Compound; Space group; System; Functional; Result
Bi3SbTe6; -; 2D form, +1.6% equibiaxial in-plane strain; r2SCAN; "average nearest-neighbor distance ⟨dNN⟩ 3.073 Å; out-of-plane distance between the outermost atoms 7.401 Å; minimum first-shell distance around Bi 3.046 Å; longest Bi bond length in the first coordination shell 3.322 Å"
O6SeSn3; P-1, No. 2; (001) plane strained biaxially by +1.6%, remaining dimensions unchanged; rev-vdW-DF2; "average nearest-neighbor distance ⟨dNN⟩ 1.941 Å; minimum first-shell distance around Sn 2.168 Å; longest Sn bond length in the first coordination shell 2.850 Å"
Ti5NbN6; C2/m; +3% biaxial strain in the (001) plane, other dimensions held; PBEsol; "average nearest-neighbor distance ⟨dNN⟩ 2.117 Å; minimum first-shell distance around Nb 2.171 Å; longest Nb bond length in the first coordination shell 2.218 Å"
Ge2O8SiSn; P1, No. 1; (001) plane strained biaxially by -2.25%, remaining dimensions unchanged; PBEsol; "average nearest-neighbor distance ⟨dNN⟩ 1.715 Å; minimum first-shell distance around Sn 1.933 Å; longest Sn bond length in the first coordination shell 1.947 Å"